Computed values

- rhombohedral Ta5C2N3 in R-3m: GGA-PBE atomic volume 11.0 Å³/atom
- orthorhombic SnSi2O6 in C222, fixed GeSi2O6 cell: GGA-PBEsol electron effective mass m* 0.63 m_0
- Ca4Mg7Zn in Amm2: PBE+D3(BJ) N(E) within ~0.4 eV of E_F 0.659 states/eV per atom
- NbWO4 in Cmmm, +0.8% biaxial strain in the (001) plane: GGA-PBE strain energy per atom 2.229 meV per atom, direction-averaged in-plane stress σ_ip (positive for tension) 4.046 GPa
- cubic Ge7C in P-43m, biaxially strained by +1.5% in the (001) plane: SevenNet-l3i5 (machine-learned potential) strain energy per atom 2.028 meV per atom, direction-averaged in-plane stress σ_ip (positive for tension) 1.036 GPa
- Ta3NbN4 in C2: GGA-PBEsol atomic volume 10.7 Å³/atom
- trigonal AlGa2SbAs2 in P3m1: GGA-PBEsol (remark: doubtful) C44 32.59 GPa, isotropic Poisson ratio (VRH) 0.288, Vickers hardness (empirical model) 4.694 GPa, longitudinal wave speed c_L in a polycrystal 4.611 km s⁻¹, transverse wave speed c_T in a polycrystalline solid 2.518 km s⁻¹, Debye temperature derived from elastic moduli 287.0 K
- monoclinic ordered Hf0.5Zr0.5Cl4 in P2, biaxially strained by +0.75% in the (001) plane: PET-OMAD-S+D3(BJ) (machine-learned potential) strain energy per atom 0.351 meV per atom, direction-averaged in-plane stress σ_ip (positive for tension) 0.279 GPa
- trigonal ordered Ga0.5Al0.5Bi in P3m1: r²SCAN atomic volume 32.4 Å³/atom
- orthorhombic NbW2Mo2 in Fmmm, uniaxial strain ε = +2% along [100]: GGA-PBEsol N(E) within ~0.2 eV of E_F 0.491 states/eV per atom
- orthorhombic Cu2CrOF4 in Cmcm: r²SCAN highest spin moment of any atom 2.960 μB
- hexagonal CsTiBr3 in P63/mmc, +3% [1-100] uniaxial strain, lateral dimensions fixed: GGA-PBE N(E) within ~0.2 eV of E_F 0.751 states/eV per atom, spin polarization P close to the Fermi level 82.42 %, highest spin moment of any atom 1.155 μB, strain energy per atom 1.311 meV per atom, σ (uniaxial, tension positive) 0.510 GPa